Simulation summary

CdHgTe2 in P3m1 | PET-OMat-S (machine-learned potential) | formation enthalpy: -0.31 eV atom⁻¹
Y5ScTa2O14 in C2/m | SevenNet-l3i5 (machine-learned potential) | formation enthalpy: -3.32 eV atom⁻¹
BaMgSe2O7 in Ama2 | PBE | formation enthalpy: -1.48 eV atom⁻¹
PbMgSSe in Amm2 | MACE-MPA-0 (machine-learned potential) (remark: doubtful: it includes the strain energy of another functional's geometry) | formation enthalpy: -0.66 eV atom⁻¹
HfO2 in C2/m | SCAN (remark: doubtful: it includes the strain energy of another functional's geometry) | formation enthalpy: -3.85 eV atom⁻¹ [observed: HfO2 (phase not stated): formation enthalpy -271.1 kcal/mol (298 K)]
ZrTaSi2 in Pmmn | PBE | formation enthalpy: -0.40 eV atom⁻¹
TaWC in C2/m | PBE | formation enthalpy: -0.38 eV atom⁻¹
Cs2ClBr in P4/mmm | PBE | formation enthalpy: -1.89 eV atom⁻¹